| crystal | space group | case | method | remark | result |
|---|---|---|---|---|---|
| B-Ta2O5 | C2/c | Bi on Ta's site | DD-RSH-CAM | this charge state isn't settled | d_min(Bi–O), q = +2 1.96 angstrom; off-center distance of the Bi dopant, charge state +2 0.27 angstrom |
| ZrSiO4 | I4_1/amd, #141 | Bi on the Si site (Bi_{Si}) | DD-RSH-CAM | - | d_min(Bi–O), q = +1 1.90 angstrom; off-center distance of the Bi dopant, charge state +1 0.03 angstrom; d_min(Bi–O), q = 0 2.00 angstrom; off-center distance of the Bi dopant, charge state 0 0.42 angstrom; d_min(Bi–O), q = -1 2.07 angstrom; off-center distance of the Bi dopant, charge state -1 0.55 angstrom |